With DFT (r2SCAN), we obtain for Hf$_2$CrN$_3$ in I4/mmm a lattice constant a of 3.165 Å, a lattice constant c of 13.22 Å, a density of 11.31 g/cm³, a mean distance to the nearest neighbour of 2.128 Å and a shortest distance between two atoms of 2.082 Å. With MACE-MPA-0 (machine-learned potential), we obtain for La$_3$ZnIn$_2$(10$\bar{1}$0) surface in P$\bar{3}$m1 (9.4 Å thick film) a surface energy of 0.77 J/m². Calculations on the point defect Au$_\text{Pd}$ (site 3 of 4) in WPd$_9$Zn$_2$ in P4/mmm (with 5.56% gold) with r2SCAN+SOC yield a density of states within about 0.4 eV of the Fermi level of 0.584 states/eV per atom. With DFT-PBEsol, we obtain for Rh$_2$B(001) surface in Pnnm (6.3 Å thick film) a work function of 5.09 eV. Calculations on a two-dimensional structure of CoO$_8$Cl$_2$ in R$\bar{3}$ (1 ML) with HISS yield a hole mass (harmonic mean over directions) of 3.289 m_e and a largest spin moment on one atom of 2.739 μB. Calculations on the (010) surface of InAlBP3 in Imm2 (3.7 Å film) with DFT-PBEsol yield a surface energy of 0.64 J/m². Calculations on a two-dimensional structure of SnPO$_3$F in P2$_1$/c (1 ML) with DFT (LDA) yield an ionization potential of 6.96 eV. With DD-PBE0, we obtain for the point defect Al$_\text{Si}$ in SiSTe in P$\bar{1}$ (on 1 of 12 sublattice sites) a calculated widest gap near the Fermi level of 1.425 eV and a largest spin moment on one atom of 0.230 μB. Calculations on TaMo$_5$(11$\bar{2}$0) surface in P$\bar{3}$m1 (8.9 Å thick film) with DFT (r2SCAN) yield a mean distance to the nearest neighbour of 2.669 Å, a distance between the film's outermost nuclei of 6.707 Å and a shortest distance between two atoms of 2.635 Å. Calculations on the (100) surface of UPb2 in Cmmm (6.7 Å film) with DFT (r2SCAN) yield a density of states within about 0.2 eV of the Fermi level of 1.101 states/eV per atom, a spin polarisation near the Fermi level of 3.39 % and a largest spin moment on one atom of 2.242 μB. Calculations on a (110)-oriented slab of IrCu (~8 Å slab cut parallel to {110} of the tetragonal parent structure, with Ag occupying the outermost Cu sites) with hybrid DFT (HSE06) yield a density of states within about 0.2 eV of the Fermi level of 0.611 states/eV per atom. With DFT (r2SCAN), we obtain for the neutral point defect V$_\text{Ti}$ (14-fold site) in Ti$_3$Fe in Cmcm (calculated in a cell of 24 atoms) (remark: doubtful: the result may have an error that comes from the set-up or the analysis) a mean outward shift of the defect site's first shell of neighbours of -0.066 Å. With TASK, we obtain for Ba$_2$CdAsBi in Cmc2$_1$ a hole mass (harmonic mean over directions) of 0.355 m_e. Calculations on the point defect Ti$_\text{Sc}$ in Sc$_4$C$_3$ in I$\bar{4}$3d (on 1 of 32 sublattice sites) with hybrid DFT (HSE06) (remark: doubtful: it includes the strain energy of another functional's geometry) yield a substitution energy of 0.70 eV. Calculations on the (010) surface of AcCN2F in P21/m (10.3 Å film) with HISS yield a calculated band gap of 4.63 eV. Calculations on Ti$_3$W$_4$(0001) surface in R$\bar{3}$m (12.7 Å thick film) with EAM (force field) yield a surface energy of 3.50 J/m². Calculations on the neutral point defect V$_\text{Zn}$ (site 2 of 3) in CdHg$_2$Zn$_3$Te$_6$ in Cm (36-atom supercell, referenced to the pure elements) with N12 (remark: doubtful: it includes the strain energy of another functional's geometry) yield a defect formation energy of 2.13 eV. With DFT (LDA), we obtain for the point defect Al$_\text{Sn}$ in Zr$_5$Pb$_3$Sn in P6$_3$/mcm (on 1 of 4 sublattice sites) (remark: doubtful: it includes the strain energy of another functional's geometry) a substitution energy of 0.09 eV. Calculations on a neutral Ge interstitial in SrAg2GaGe in I4mm (25-atom cell, from the pure elements) with r2SCAN+SOC (remark: doubtful: it includes the strain energy of another functional's geometry) yield a defect formation energy of 1.77 eV. With HSE12s, we obtain for the neutral point defect Ag$_\text{Sn}$ in Ag$_5$In$_2$Sn in Pmmm (calculated in a cell of 32 atoms) (remark: doubtful: the k-mesh, or the interpolation on it, may be too coarse) a density of states within about 0.4 eV of the Fermi level of 0.269 states/eV per atom. Calculations on Zr$_5$NbC$_6$(010) surface in C2/m (9.8 Å thick film) with PET-OMat-S (machine-learned potential) yield a surface energy of 2.85 J/m². Calculations on the point defect Pb$_\text{Sn}$ (8-fold site) in In$_5$Ga$_2$Sn$_4$ in C2/m (on 1 of 12 sublattice sites) with hybrid DFT (HSE06) (remark: doubtful) yield a density of states within about 0.4 eV of the Fermi level of 0.401 states/eV per atom. With HISS, we obtain for Zn$_2$Al$_7$(10$\bar{1}$0) surface in P$\bar{3}$1m (16.9 Å thick film) a work function of 4.06 eV. With DFT-PBEsol, we obtain for La$_{10}$N$_2$O$_4$Se$_7$S in Cm a volume of 22.8 Å³ per atom.